crystal	case	theory	remark	result
amorphous In-Ga-Zn oxide (In:Ga:Zn = 4:1:1)	Ga atom (bonded to 5 O; 3.08 Å from the defect) at interstitial H (charge +1; as a hydroxyl; nearest metals Ga at 2.4 Å, In at 2.7 Å, In at 2.7 Å, Ga at 2.9 Å and Ga at 3.1 Å)	DFT (r2SCAN)	such values missed their lab check; a learned potential made the glass	quadrupole coupling C_Q of ⁷¹Ga 6.3 MHz; field-gradient asymmetry η 0.49
amorphous Ga-Zn mixed oxide with a molar Ga-to-Zn ratio of 5:1	Ga atom (bonded to 5 O; 3.98 Å from the defect) at interstitial H (charge -1; as a hydroxyl; nearest metals Ga at 2.4 Å, Ga at 2.4 Å, Zn at 2.9 Å, Ga at 2.9 Å and Ga at 3.3 Å)	HSE06 on r2SCAN geometries	such values missed their lab check; a learned potential made the glass; metals trap two of the electrons, and in HSE06 such forms are almost never as stable as charge +1	quadrupole coupling C_Q of ⁷¹Ga -17.8 MHz
In-Ga-Zn oxide (amorphous, 2:1:1 metal atomic ratio)	Ga atom (with a share of the trapped electrons; neighbours O at 1.85, 1.94 and 2.01 Å; nearest metal Ga at 2.64 Å; 1.59 Å from the defect) at an O vacancy (charge 0; the missing O was bonded to 1 In and 2 Ga; nearest metals Ga at 1.6 Å, Ga at 1.6 Å, In at 2.1 Å, Zn at 3.2 Å and In at 3.2 Å)	LAK on r2SCAN geometries	such values missed their lab check; a learned potential made the glass	quadrupole coupling C_Q of ⁷¹Ga -21.1 MHz; field-gradient asymmetry η 0.78
In-Ga-Zn oxide (amorphous, 1:1:2 metal atomic ratio)	Ga atom (bonded to 5 O; 3.22 Å from the defect) at interstitial H (charge -1; as H on metal; nearest metals Zn at 1.7 Å, Zn at 1.7 Å, Ga at 2.5 Å, Zn at 3.0 Å and Ga at 3.2 Å)	LAK on r2SCAN geometries	such values missed their lab check; a learned potential made the glass; usually not the lowest form at this charge	quadrupole coupling C_Q of ⁷¹Ga -9.3 MHz
a-InGaZnO4 (cooling rate 270 K/ps)	Ga atom (bonded to 4 O; 3.65 Å from the defect) at an O vacancy holding one H (charge +1; as H on metal; the missing O was bonded to 2 In and 2 Zn; nearest metals In at 1.9 Å, In at 2.4 Å, Zn at 2.8 Å, Zn at 2.8 Å and Zn at 3.0 Å)	HSE06 on r2SCAN geometries	such values missed their lab check; a learned potential made the glass	quadrupole coupling C_Q of ⁷¹Ga 15.4 MHz
In-Ga-Zn oxide (amorphous, 1:2:1 metal atomic ratio)	Ga atom (bonded to 4 O; 2.90 Å from the defect) at interstitial H (charge +1; as a hydroxyl; nearest metals In at 2.7 Å, Ga at 2.9 Å, In at 2.9 Å, Ga at 3.2 Å and Ga at 3.3 Å)	LAK on r2SCAN geometries	such values missed their lab check; a learned potential made the glass; includes a lasting rearrangement of the glass; the sign means little, as η is near 1	quadrupole coupling C_Q of ⁷¹Ga 8.7 MHz
amorphous In-Ga mixed oxide with a molar In-to-Ga ratio of 1:1	Ga atom (bonded to 4 O at 1.82 to 1.92 Å), defect-free, quenched sample 4	HSE06 on r2SCAN geometries	such values missed their lab check; a learned potential made the glass	quadrupole coupling C_Q of ⁷¹Ga -11.5 MHz
Ga2O3 in the amorphous state	Ga atom (bonded to 4 O at 1.86 to 1.90 Å) (the lower in coupling of 2 such), defect-free, quenched sample 3	DFT (r2SCAN)	such values missed their lab check; a learned potential made the glass; the sign means little, as η is near 1	quadrupole coupling C_Q of ⁷¹Ga -17.0 MHz; field-gradient asymmetry η 0.95
In-Ga-Zn oxide (amorphous, 1:3:2 metal atomic ratio)	Ga atom (bonded to 4 O; 3.44 Å from the defect) at an O vacancy (charge 0; the missing O was bonded to 1 In, 1 Ga and 2 Zn; nearest metals Ga at 1.5 Å, Zn at 1.5 Å, Zn at 2.3 Å, In at 2.7 Å and Ga at 3.4 Å)	DFT (r2SCAN)	such values missed their lab check; a learned potential made the glass; the sign means little, as η is near 1	quadrupole coupling C_Q of ⁷¹Ga 16.1 MHz; field-gradient asymmetry η 0.96
amorphous In-Ga mixed oxide with a molar In-to-Ga ratio of 1:5	Ga atom (bonded to 4 O; 3.99 Å from the defect) at an O vacancy holding one H (charge +1; as H on metal; the missing O was bonded to 3 Ga; nearest metals Ga at 1.8 Å, Ga at 2.2 Å, Ga at 2.3 Å, Ga at 2.8 Å and Ga at 3.4 Å)	DFT (r2SCAN)	such values missed their lab check; a learned potential made the glass	quadrupole coupling C_Q of ⁷¹Ga -12.7 MHz; field-gradient asymmetry η 0.62
amorphous In-Ga oxide (In:Ga = 1:2)	Ga atom (bonded to 4 O at 1.81 to 1.89 Å) (the highest in coupling of 3 such), defect-free, quenched sample 2	LAK on r2SCAN geometries	such values missed their lab check; a learned potential made the glass; the sign means little, as η is near 1	quadrupole coupling C_Q of ⁷¹Ga -10.5 MHz
amorphous Ga-Zn mixed oxide with a molar Ga-to-Zn ratio of 1:1	Ga atom (bonded to 4 O; 3.13 Å from the defect) at interstitial H (charge +1; as a hydroxyl; nearest metals Ga at 2.2 Å, Zn at 2.4 Å, Zn at 2.5 Å, Zn at 2.6 Å and Ga at 2.7 Å)	DFT (r2SCAN)	such values missed their lab check; a learned potential made the glass	quadrupole coupling C_Q of ⁷¹Ga -12.0 MHz; field-gradient asymmetry η 0.80
amorphous In-Ga mixed oxide with a molar In-to-Ga ratio of 3:1	Ga atom (bonded to 5 O at 1.87 to 2.15 Å), defect-free, quenched sample 1	r2SCAN with semicore states	such values missed their lab check; a learned potential made the glass	quadrupole coupling C_Q of ⁷¹Ga -10.0 MHz
amorphous Ga-Zn mixed oxide with a molar Ga-to-Zn ratio of 2:1	Ga atom (bonded to 4 O at 1.80 to 1.93 Å) (the lower in coupling of 2 such), defect-free, quenched sample 2	DFT (r2SCAN)	such values missed their lab check; a learned potential made the glass; the sign means little, as η is near 1	quadrupole coupling C_Q of ⁷¹Ga -23.4 MHz; field-gradient asymmetry η 0.91
amorphous In-Ga-Zn oxide (In:Ga:Zn = 4:2:3)	Ga atom (bonded to 4 O; 3.28 Å from the defect) at an O vacancy holding two H (charge 0; as two H on metals; the missing O was bonded to 3 In; nearest metals In at 1.9 Å, In at 2.2 Å, In at 2.3 Å, Zn at 2.9 Å and Zn at 3.2 Å)	LAK on r2SCAN geometries	such values missed their lab check; a learned potential made the glass; the sign means little, as η is near 1	quadrupole coupling C_Q of ⁷¹Ga -17.1 MHz
In-Ga-Zn oxide (amorphous, 1:4:1 metal atomic ratio)	Ga atom (bonded to 5 O; 2.84 Å from the defect) at an O vacancy (charge 0; the missing O was bonded to 3 Ga; nearest metals Ga at 1.6 Å, Ga at 1.7 Å, Ga at 2.4 Å, Ga at 2.8 Å and Ga at 3.2 Å)	LAK on r2SCAN geometries	such values missed their lab check; a learned potential made the glass	quadrupole coupling C_Q of ⁷¹Ga -16.2 MHz
In-Ga-Zn oxide (amorphous, 2:3:1 metal atomic ratio)	Ga atom (bonded to 4 O; 3.42 Å from the defect) at an O vacancy holding one H (charge +1; as H on metal; the missing O was bonded to 1 In and 2 Ga; nearest metals Ga at 1.8 Å, In at 2.2 Å, Ga at 2.9 Å, Ga at 3.4 Å and Ga at 3.6 Å)	HSE06 on r2SCAN geometries	such values missed their lab check; a learned potential made the glass; includes a lasting rearrangement of the glass	quadrupole coupling C_Q of ⁷¹Ga 12.3 MHz
In-Ga-Zn oxide (amorphous, 3:2:1 metal atomic ratio)	Ga atom (neighbours O at 1.81, 1.85 and 1.89 Å; H at 1.61 Å; nearest metal Ga at 3.19 Å; 1.61 Å from the defect) at an O vacancy holding two H (charge +2; as one H on metal and a hydroxyl; the missing O was bonded to 2 In, 1 Ga and 1 Zn; nearest metals Ga at 1.9 Å, Zn at 2.4 Å, In at 2.7 Å, In at 3.0 Å and In at 3.7 Å)	HSE06 on r2SCAN geometries	such values missed their lab check; a learned potential made the glass	quadrupole coupling C_Q of ⁷¹Ga 20.7 MHz; field-gradient asymmetry η 0.52